compound; space group; system; theory; remark; result
Ta2N (ditantalum nitride); P-31m, No. 162; vacancy-mediated migration of Cr, on Ta's site, paired with a vacancy of Ta; optB86b-vdW on r2SCAN geometries; "not checked against measurements; activation energies built on it missed their lab check"; "migration barrier within the (001) plane 2.96 eV; upper bound on the migration barrier for three-dimensional diffusion 3.61 eV; highest saddle-point energy for solute jumps, relative to the most stable solute–vacancy pair 2.96 eV"
Ti2AlN; P6_3/mmc, No. 194; vacancy-mediated migration of Au, on Al's site, paired with a vacancy of Al; r²SCAN; "not checked against measurements; activation energies built on it missed their lab check"; "migration barrier within the (001) plane 0.84 eV; highest saddle-point energy for solute jumps, relative to the most stable solute–vacancy pair 0.70 eV"
NbSi2; P6222; V migration by the interstitial mechanism; PBEsol on r2SCAN geometries; not checked against measurements; "barrier to long-range 3D migration 1.06 eV; formation energy of the highest transition state for V migration, referenced to bulk V 4.51 eV"
Ru; P63/mmc; Rh migration by the vacancy mechanism, on Ru's site, paired with a vacancy of Ru; optB86b-vdW on r2SCAN geometries; not checked against measurements; "migration barrier within the (001) plane 2.30 eV; upper bound on the migration barrier for three-dimensional diffusion 2.31 eV; highest saddle-point energy for solute jumps, relative to the most stable solute–vacancy pair 2.18 eV; solute–vacancy binding energy (positive = attractive) 0.11 eV"
PtAl2; Fm-3m; Sc migration by the vacancy mechanism, on Al's site, paired with a vacancy of Al; PBEsol on r2SCAN geometries; "not checked against measurements; activation energies built on it missed their lab check"; "barrier to long-range 3D migration 0.94 eV; highest saddle-point energy for solute jumps, relative to the most stable solute–vacancy pair 0.40 eV"
RuAl (ruthenium aluminide); Pm-3m, No. 221; vacancy-mediated migration of Zr, on Al's site, paired with a vacancy of Al; RPBE on r2SCAN geometries; "not checked against measurements; a structure wasn't relaxed in its final electronic state; an upper bound; activation energies built on it missed their lab check"; "barrier to long-range 3D migration 2.99 eV; highest saddle-point energy for solute jumps, relative to the most stable solute–vacancy pair 2.90 eV"
TiSi2; Cmcm; Sn migration by the interstitial mechanism, axes a < c < b; PBEsol on r2SCAN geometries; not checked against measurements; "diffusion barrier along [001] 2.24 eV; migration barrier within the (010) plane 2.30 eV; barrier to long-range 3D migration 3.20 eV; formation energy of the highest transition state for Sn migration, referenced to bulk Sn 8.11 eV"
Ta4N3; I4/mmm; Sn migration by the interstitial mechanism, vacancy-ordered rock-salt structure; r²SCAN; "not checked against measurements; the ideal crystal is unstable in this method; a lower path may be missing"; "migration barrier within the (001) plane 3.74 eV; upper bound on the migration barrier for three-dimensional diffusion 5.19 eV; formation energy of the highest transition state for Sn migration, referenced to bulk Sn 12.44 eV"
WSi2 (tungsten disilicide); I4/mmm, No. 139; vacancy-mediated migration of Ga, on Si's site, paired with a vacancy of Si; PBEsol on r2SCAN geometries; "not checked against measurements; activation energies built on it missed their lab check"; "migration barrier within the (001) plane 0.69 eV; upper bound on the migration barrier for three-dimensional diffusion 1.35 eV; highest saddle-point energy for solute jumps, relative to the most stable solute–vacancy pair 0.44 eV"
HfB2 (hafnium diboride); P6/mmm, No. 191; vacancy-mediated migration of Ca, on Hf's site, paired with a vacancy of Hf; optB86b-vdW on r2SCAN geometries; "not checked against measurements; activation energies built on it missed their lab check"; "migration barrier within the (001) plane 6.15 eV; upper bound on the migration barrier for three-dimensional diffusion 8.84 eV; highest saddle-point energy for solute jumps, relative to the most stable solute–vacancy pair 3.94 eV"
MoC (molybdenum monocarbide); P-6m2, No. 187; vacancy-mediated migration of Ti, on Mo's site, paired with a vacancy of Mo; HSE06 on r2SCAN geometries; "not checked against measurements; a hybrid on so coarse a k-mesh is unreliable in a metal; activation energies built on it missed their lab check"; migration barrier within the (001) plane 3.08 eV
CuAu-I ordered In0.5Ga0.5As; -; migration of the Au interstitial, an ordered alloy, path: the lowest for long-range travel within one plane, charge +1; PBEsol; not checked against measurements; activation energy for migration 0.32 eV
RhSi (rhodium silicide); Pnma, No. 62; migration of the Be interstitial, axes b < a < c; PBEsol on r2SCAN geometries; not checked against measurements; "migration barrier within the (100) plane 1.70 eV; barrier to long-range 3D migration 1.91 eV; formation energy of the highest transition state for Be migration, referenced to bulk Be 2.07 eV"
VN (vanadium nitride); P-6m2, No. 187; migration of the Nb interstitial; r²SCAN; not checked against measurements; "migration barrier within the (001) plane 3.03 eV; upper bound on the migration barrier for three-dimensional diffusion 3.41 eV; formation energy of the highest transition state for Nb migration, referenced to bulk Nb 12.92 eV; relative energy of the true interstitial configuration, referenced to the most stable configuration with the atom on a host site 2.46 eV; E_m for the direct interstitial mechanism, solute never residing on a host site 2.57 eV"
Nb4N3; I4/mmm; K migration by the vacancy mechanism, on Nb's site, paired with a vacancy of Nb; RPBE on r2SCAN geometries; "not checked against measurements; activation energies built on it missed their lab check"; "migration barrier within the (001) plane 3.52 eV; upper bound on the migration barrier for three-dimensional diffusion 4.49 eV; highest saddle-point energy for solute jumps, relative to the most stable solute–vacancy pair 2.56 eV"
diffusion of the N self-interstitial along the Σ13 (510)[001] symmetric tilt grain boundary in rock-salt TiN; -; -; PBEsol; not checked against measurements; diffusion barrier along [001] 0.96 eV